{"formula": "amorphous In-Zn mixed oxide with a molar In-to-Zn ratio of 1:3", "case": "Zn atom (bonded to 4 O; 3.66 Å from the defect) at an O vacancy holding two H (charge +2; as one H on metal and a hydroxyl; the missing O was bonded to 1 In and 3 Zn; nearest metals Zn at 1.9 Å, Zn at 1.9 Å, In at 2.4 Å, Zn at 2.5 Å and Zn at 3.0 Å)", "xc": "LAK on r²SCAN geometries", "remark": "such values missed their lab check; a learned potential made the glass", "C_Q(⁶⁷Zn) [MHz]": 20.5}